Calculated properties

Task: estimate the HSE06-D3(BJ)//r2SCAN+rVV10 with a CCSD(T) cluster correction result for the etch step (*O)4Si + HCl(g) → (*O)3SiCl + *OH (HCl breaking the Si-O back bond) on clean α-quartz SiO2(0001) with siloxane-bridge termination (1.44 nm² slab model) (remark: not checked against measurements).
Answer: E_ads of the reactant (negative if bound) -0.23 eV and product energy relative to the separated reactants -0.40 eV

Task: estimate the HSE06-D3(BJ)//r2SCAN+rVV10 result for the reaction N2H4(g) + C2H5* → N2H3* + C2H6(g) (exchange with a surface group; the molecule's H atom bonds to the surface group's C atom, and the rest of the molecule stays on the surface) at a surface Ga atom on otherwise H-terminated GaN(0001) (H on 3 of every 4 surface atoms, including a neighbouring Ga, 1.05 nm² slab cell) (remark: not checked against measurements).
Answer: reactant adsorption energy (negative if bound) -1.95 eV, net reaction energy including product desorption, from separated reactants to separated products -0.53 eV, E_rxn with the gaseous product still adsorbed, relative to the separated reactants -0.67 eV and energy needed to release the adsorbed product into the gas phase 0.15 eV

Q: What does RPBE//r2SCAN+rVV10 give for the etch step COF2(g) → COF (on 1 La and 1 O) + F (on 3 La), with the surface's La-O formed (COF2 breaking its C-F bond) on hexagonal La2O3(0001) surface, bare (1.20 nm² slab model) (remark: not checked against measurements; the adsorbed state is a chemically bound adduct; the path starts from an adduct)?
A: The E_ads of the reactant (negative if bound) is -0.89 eV.

Q: What does HSE06-D3(BJ)//r2SCAN+rVV10 with a ωB97M-V cluster correction give for the etch step (*Ge)(*GeH)2Ge• + CHF3(g) → (*Ge)(*GeH)2GeF + CHF2(g) (the dangling bond taking F from CHF3) on (110)-oriented germanium in which every top surface atom carries one H atom (1.36 nm² slab model) (remark: not checked against measurements)?
A: The E_ads of the reactant (negative if bound) is -0.15 eV, the reaction energy ΔE_r (free reactants → free products) is 0.68 eV, the energy of reaction from infinitely separated reactants to surface-bound products prior to desorption is 0.55 eV and the energy required to desorb the volatile reaction product is 0.13 eV.

Task: estimate the r2SCAN+rVV10 result for the ligand transfer F* + TiCl4 → Cl* + TiFCl3, which hands Cl to the added Al atom (originally bonded to 5 F; already with 2 Cl in place of as many F) on α-AlF3(01-12) with one extra AlF3 formula unit (A = 1.92 nm² per surface cell) (remark: not checked against measurements).
Answer: reactant adsorption energy before reaction (negative means binding) -1.68 eV

Q: What does rev-vdW-DF2//r2SCAN+rVV10 give for the reaction B-N-H* + AlCl3 → B-N-AlCl2* + HCl (next cycle's ligand exchange; following N-H* + BCl3 → N-BCl2* + HCl and then N-BCl2* + NH3 → N-BCl(NH2)* + HCl and then N-BCl(NH2)* + NH3 → N-B(NH2)2* + HCl; the grafted B is bonded to one NH of the surface) on β-Si3N4(0001) (NH2: 6.0/nm², NH: 6.0/nm²) (lateral cell size 1.50 nm²) (remark: not checked against measurements)?
A: The E_ads before reaction (negative = bound) is -2.05 eV, the reaction energy after byproduct desorption, relative to the separated reactants is -0.88 eV, the net energy change for adsorption plus surface reaction, starting from separated reactants and excluding product desorption is -1.32 eV and the energy change on desorption of the product molecule (adsorbed → gas) is 0.44 eV.

Q: What does RPBE//r2SCAN+rVV10 give for the etch step SF4(g) → F (on 1 Si) + SF3 (on 1 Ge) (SF4 breaking its S-F bond) on bare Si0.5Ge0.5(100), with buckled dimers (p(2×2)) (1.22 nm² cell) (remark: not checked against measurements; one random arrangement of the alloy)?
A: The E_ads of the reactant (negative if bound) is 0.14 eV and the product energy relative to the separated reactants is -2.75 eV.

Q: What does r2SCAN+rVV10 give for the reaction O-H* + ZrBr4 → O-ZrBr3* + HBr (first ligand exchange) on hydroxylated α-Al2O3(0001), with 15.3 bridging OH per nm² (1.37 nm² cell) (remark: not checked against measurements)?
A: The E_ads before reaction (negative = bound) is -2.76 eV, the reaction energy after byproduct desorption, relative to the separated reactants is -1.31 eV and the E_rxn at the preferred site among those considered (non-interacting reactants to non-interacting products) is -1.83 eV.

Q: What does r2SCAN+rVV10 give for the etch step (*Si)2(*SiH)Si• + COF2(g) → (*Si)2(*SiH)SiF + COF(g) (the dangling bond taking F from COF2) on Si(100)-(2×1), with one H on each dimer atom (1.18 nm² cell) (remark: not checked against measurements)?
A: The E_ads of the reactant (negative if bound) is -0.23 eV, the reaction energy ΔE_r (free reactants → free products) is -0.52 eV, the energy of reaction from infinitely separated reactants to surface-bound products prior to desorption is -0.76 eV and the energy required to desorb the volatile reaction product is 0.24 eV.

Q: What does RPBE//r2SCAN+rVV10 give for the reaction O-H* + Zr(NMe2)4 → O-Zr(NMe2)3* + HNMe2 (first ligand exchange) on amorphous HfO2 with 6.7 OH per nm² (1.19 nm² cell) (remark: not checked against measurements; one patch of a glass that a learned potential made)?
A: The reactant adsorption energy (negative if bound) is -0.10 eV, the net reaction energy including product desorption, from separated reactants to separated products is -0.61 eV, the energy change from the separated reactants to the separated products, at the energetically preferred site found is -0.26 eV, the E_rxn with the gaseous product still adsorbed, relative to the separated reactants is -0.49 eV and the energy needed to release the adsorbed product into the gas phase is -0.12 eV.

Task: estimate the HSE06-D3(BJ)//r2SCAN+rVV10 result for the ligand transfer F* + BCl3 → Cl* + BFCl2, which hands Cl to the added Zr atom (originally bonded to 6 F) on β-ZrF4(100) plus one ZrF4 formula unit (A = 1.54 nm² per surface cell) (remark: not checked against measurements).
Answer: reactant adsorption energy before reaction (negative means binding) -0.64 eV, reaction energy ΔE = E(separated products) − E(separated reactants) -0.34 eV, energy change from the separated reactants to the products as adsorbed, desorption not included -0.62 eV and energy of the desorbed gaseous product relative to its adsorbed state 0.29 eV

Task: estimate the RPBE//r2SCAN+rVV10 result for the reaction PH3(g) → PH2* + H* (dissociative adsorption) at two neighbouring top atoms (bare Si and bare Si) on 4H-SiC(0001), otherwise H-terminated (lateral cell area of 0.98 nm²) (remark: not checked against measurements; its electronic state is in doubt).
Answer: reactant adsorption energy (negative if bound) -0.49 eV and reaction energy from separated reactants to product -2.55 eV

Task: estimate the HSE06-D3(BJ)//r2SCAN+rVV10 result for the ligand transfer F* + Ti(NMe2)4 → NMe2* + TiF(NMe2)3, which hands NMe2 to a top Li atom (originally bonded to 5 F) on LiF(100) (1.18 nm² cell) (remark: not checked against measurements).
Answer: reactant adsorption energy before reaction (negative means binding) -0.95 eV, reaction energy ΔE = E(separated products) − E(separated reactants) 1.59 eV, energy change from the separated reactants to the products as adsorbed, desorption not included 1.04 eV and energy of the desorbed gaseous product relative to its adsorbed state 0.55 eV

Task: estimate the ωB97M-V//r2SCAN+rVV10 result for the reaction MoO2Cl2 → MoO2Cl* + Cl* (dissociative adsorption) on bare anatase TiO2(101) (1.16 nm² cell) (remark: not checked against measurements).
Answer: reactant adsorption energy (negative if bound) -1.35 eV

Task: estimate the RPBE//r2SCAN+rVV10 result for the reaction S-H* + SiH3(NiPr2) → S-SiH3* + HNiPr2 (first ligand exchange) on zinc-blende ZnS(110) surface at a H2S coverage of one per top Zn, with one third of the H2S present as SH + H (lateral cell area of 1.22 nm²) (remark: not checked against measurements; the reference surface relaxed to a lower form).
Answer: reactant adsorption energy (negative if bound) 0.39 eV, net reaction energy including product desorption, from separated reactants to separated products 0.81 eV, energy change from the separated reactants to the separated products, at the energetically preferred site found -0.37 eV, E_rxn with the gaseous product still adsorbed, relative to the separated reactants 0.58 eV and energy needed to release the adsorbed product into the gas phase 0.23 eV

Task: estimate the RPBE//r2SCAN+rVV10 result for the reaction O-H* + ZrBr4 → O-ZrBr3* + HBr (first ligand exchange) on hydroxylated monoclinic ZrO2(-111) surface with a bridging OH density of 4.5 nm⁻² (lateral cell area of 1.33 nm²) (remark: not checked against measurements).
Answer: reactant adsorption energy (negative if bound) -0.73 eV, net reaction energy including product desorption, from separated reactants to separated products -0.21 eV, E_rxn with the gaseous product still adsorbed, relative to the separated reactants -0.31 eV and energy needed to release the adsorbed product into the gas phase 0.09 eV